DFT results

a free-standing (110) film of 3 cation layers cut from monoclinic (P21/c) Hf0.5Zr0.5O2, Hf and Zr in alternate planes, bare
functional: one-shot HSE06 on r2SCAN+rVV10 orbitals and geometries
remark: not checked against measurements; it may have no barrier to the lower form; only metastable; the k-mesh can miss a band edge
ionisation energy (face with the higher vacuum level): 6.16 eV
ionisation energy (face with the lower vacuum level): 6.11 eV
electron affinity (face with the higher vacuum level): 1.62 eV
electron affinity (face with the lower vacuum level): 1.58 eV
calculated band gap (counting any surface states): 4.53 eV

unsupported (010) nanosheet comprising 4 cationic layers of antipolar Pbca-ZrO2, clean slab, indexed to a 10.1 × 5.3 × 5.1 Å bulk cell
functional: one-shot HSE06 on r2SCAN+rVV10 orbitals and geometries
remark: this method missed its lab check; the k-mesh can miss a band edge
ionisation energy (from the bulk band edge, mean of both faces): 9.63 eV

M-phase (P21/c) HfO2 (-111) film with 2 layers of metal ions and vacuum on both sides, relaxed in-plane lattice parameters, as-cut surface areas, clean surfaces
functional: one-shot HSE06 on r2SCAN+rVV10 orbitals and geometries
remark: this method missed its lab check; the k-mesh can miss a band edge
ionisation energy (from the bulk band edge, mean of both faces): 7.97 eV